DFT results

Crystal  Space group  Case  Theory  Mean radial displacement of the defect's first coordination shell (positive outward) [angstrom]  Maximum change in position of a host atom [angstrom]
Co2BaP2O8  R-3  neutral vacant Co site, 52 atoms/cell  DFT (r2SCAN)  0.133  0.207
Zn3Cd3S2Se4  Pm  neutral vacant Zn site (site 2 of 3), 24 atoms/cell  DFT (r2SCAN)  -0.079  0.181